## Hf substituting for one Sc atom in the outermost atomic layer of Sc-terminated ScSi(010), b > a > c
rev-vdW-DF2 results
remark: run without spin, though it may be magnetic
Hf z-coordinate relative to the top atoms of the clean slab (positive towards vacuum): -0.10 Å
displacement Δr of Hf from its nominal lattice site: 0.10 Å
nearest Hf–Si separation: 2.71 Å
nearest Hf–Sc separation: 3.11 Å
Bader charge on Hf: 1.07 e
largest host-lattice atomic displacement u_max: 0.03 Å